{"formula": "substitutional Cl at the O site in low-density amorphous InGaZnO4 (ρ = 5.53 g/cm³)", "case": "O site, defect-free cell: d(O–Ga) = 1.86 Å, d(O–Zn) = 1.94 Å, d(O–In) = 2.32, 2.40 Å", "xc": "DFT (r2SCAN)", "remark": "a learned potential made the glass; not checked against measurements; one site in one model; includes a lasting rearrangement of the glass; a lower form of another sort isn't counted", "Fermi level, counted upwards from the conduction band minimum, at which the ion takes two electrons and parts into a neutral O vacancy and a distant ion (charge +1) [eV]": 0.31}
{"formula": "chlorine substituting for oxygen in amorphous indium gallium zinc oxide (In:Ga:Zn = 2:1:1)", "case": "O site with d(O–Zn) = 1.94 Å and d(O–In) = 2.12, 2.14, 2.19 Å in the defect-free cell", "xc": "HISS", "remark": "a learned potential made the glass; not checked against measurements; one site in one model; includes a lasting rearrangement of the glass", "Fermi level, counted upwards from the conduction band minimum, at which the ion takes two electrons and parts into a neutral O vacancy and a distant ion (charge +1) [eV]": 0.35}